We ran PBEsol on half-Heusler BiPtY (remark: without LO-TO splitting) and found that its ω_max(Γ) is 164 cm-1.